Calculated properties

According to transition-state theory on rev-vdW-DF2//r2SCAN+rVV10, MoCl5 adsorbed on a full inhibitor layer of (dimethylamino)trimethylsilane (bound by SiMe3(NMe2) → SiC5H14N* + ½ H2; 1.9 per nm²), less one molecule per cell, on clean copper (110) surface (1.08 nm² cell, gas at 10 Pa) (remark: not checked against measurements; the inhibitors move aside, over an unknown barrier; with estimated vibrations) has a log10 θ$_{mol}$,eq (fractional, non-reactive) at 400 °C of 0.0.
According to transition-state theory on optB88-vdW//r2SCAN+rVV10, (cyclopentadienyl)tris(dimethylamido)zirconium adsorbed on a full inhibitor layer of aniline (bound by aniline → C6H6N* + ½ H2; 4.5 per nm²), less one molecule per cell, on bare (100) face of TiN (1.78 nm² cell) (remark: not checked against measurements; with estimated vibrations) has an Arrhenius desorption activation energy of the intact molecule at 250 °C of 0.92 eV, a common logarithm of k$_{des}$ in s⁻¹ for the molecularly adsorbed species leaving intact at 150 °C of 8.0, a common logarithm of k$_{des}$ in s⁻¹ for the molecularly adsorbed species leaving intact at 250 °C of 10.1 and a common logarithm of k$_{des}$ in s⁻¹ for the molecularly adsorbed species leaving intact at 350 °C of 11.5.
At the transition-state theory on r2SCAN+rVV10 level, the reaction [C5H14NSi]* + Si(OH)(OtBu)3 → OH* + [C5H14NSi]Si(OtBu)3* (Si(OH)(OtBu)3 = tris(tert-butoxy)(hydroxy)silane) at a full inhibitor layer of (dimethylamino)trimethylsilane (bound by SiMe3(NMe2) → SiC5H14N* + ½ H2; 2.0 per nm²) on bare W(110) (1.48 nm² cell, gas at 10 Pa) (remark: not checked against measurements; from a constrained structure, not a true saddle; with estimated vibrations) shows a log10 of the prefactor of the reaction from the adsorbed state in s⁻¹ at 250 °C of 11.5 and a log10(k/s⁻¹) from the adsorbed state at 250 °C of -31.1.
According to transition-state theory on ωB97M-V//r2SCAN+rVV10, the reaction [C4H9S]* + HfCpCl3 → Cl* + [C4H9S]Hf(C5H5)Cl2 (HfCpCl3 = trichloro(cyclopentadienyl)hafnium) at a full inhibitor layer of butanethiol (bound by BuSH + OH* → C4H9S* + H2O; 3.3 per nm²), less one molecule per cell, on a-HfO$_{2}$ slab with 6.7 surface OH per nm² (1.19 nm² cell, gas at 10 Pa) (remark: not checked against measurements; an unconfirmed saddle; one patch of a glass that a learned potential made; with estimated vibrations) has a log10(k/s⁻¹) from the adsorbed state at 250 °C of -1.2.
According to transition-state theory on optB88-vdW//r2SCAN+rVV10, MoCl5 adsorbed on a full inhibitor layer of butanethiol (bound by BuSH + OH* → C4H9S* + H2O; 5.8 per nm²), less one molecule per cell, on hexagonal La$_{2}$O$_{3}$(0001) surface with a hydroxyl density of 10.0 OH/nm² (1.20 nm² cell) (remark: not checked against measurements; the slab has a lower form; the surface has many forms, and lower ones may exist; with estimated vibrations) has an Arrhenius desorption activation energy of the intact molecule at 400 °C of 0.89 eV, a common logarithm of k$_{des}$ in s⁻¹ for the molecularly adsorbed species leaving intact at 250 °C of 7.9, a common logarithm of k$_{des}$ in s⁻¹ for the molecularly adsorbed species leaving intact at 400 °C of 9.8 and a common logarithm of k$_{des}$ in s⁻¹ for the molecularly adsorbed species leaving intact at 550 °C of 11.0.
According to transition-state theory on HSE06-D3(BJ)//r2SCAN+rVV10, H2O adsorbed on a full inhibitor layer of butanoic acid (bound by nPrCOOH + OH* → C4H7O2* + H2O; 3.4 per nm²) on a-SiO$_{2}$ slab with 4.1 surface OH per nm² (1.45 nm² cell, gas at 10 Pa) (remark: r2SCAN+rVV10 missed its lab check on layers' densities and losses; one patch of a glass that a learned potential made; the slab has a lower form) has a log10 θ$_{mol}$,eq (fractional, non-reactive) at 250 °C of -8.0.
According to transition-state theory on r2SCAN+rVV10, the reaction N-H* + Ru(acac)2(CO)2 → N-Ru(acac)(CO)2* + Hacac (Ru(acac)2(CO)2 = bis(acetylacetonato)dicarbonylruthenium) on amorphous Si$_{3}$N$_{4}$ film surface with NH$_{2}$ and NH site densities of 4.3 and 4.3 nm⁻², respectively (2.33 nm² cell, gas at 10 Pa) (remark: this method missed its lab check on sticking probabilities; its edge-sharing tetrahedra may be unusually reactive; one patch of a glass that a learned potential made; the saddle may be that of another motion; the slab has a lower form) has a log10 of the net rate per site in s⁻¹ at 150 °C, ignoring competing reactions of -10.6, a log10 of the net rate per site in s⁻¹ at 250 °C, ignoring competing reactions of -8.1, a log10 of the net rate per site in s⁻¹ at 350 °C, ignoring competing reactions of -6.9 and a log10 of the net rate per site in s⁻¹ at 450 °C, ignoring competing reactions of -6.3.
At the transition-state theory on r2SCAN+rVV10 level, the reaction Ru(tmm)(CO)3 → C7H5O3Ru* + H* (by C-H scission; Ru(tmm)(CO)3 = tricarbonyl(trimethylenemethane)ruthenium) at a full inhibitor layer of FC6H4NH2 (bound by FC6H4NH2 → C6H5NF* + ½ H2; 2.5 per nm²), less one molecule per cell, on bare Ru(0001) (1.57 nm² cell, gas at 10 Pa) (remark: not checked against measurements; from a constrained structure, not a true saddle; the rate leaves out the wait in a deeper state, so may be far too fast; the top may be a constrained point on the way into the layer; with estimated vibrations) shows a log10 of the net rate per site in s⁻¹ at 150 °C, ignoring competing reactions of -0.4, a log10 of the net rate per site in s⁻¹ at 250 °C, ignoring competing reactions of -0.6 and a log10 of the net rate per site in s⁻¹ at 350 °C, ignoring competing reactions of -0.7.